{"compound": "Cu1 Hf1 S3 Tl1", "space_group": "Cmcm", "system": "temperature: 900, bands: hse06, carriers: holes, doping: 19", "method": "phonons at Γ and the response to a field (r2SCAN)", "static permittivity entered in the AMSET transport calculation": 34.9, "effective polar optical phonon energy [meV]": 23}
{"compound": "As16 Hg3 Mg1", "space_group": "P-1", "method": "phonons at Γ and the response to a field (r2SCAN)", "static permittivity entered in the AMSET transport calculation": 21.3, "effective polar optical phonon energy [meV]": 8}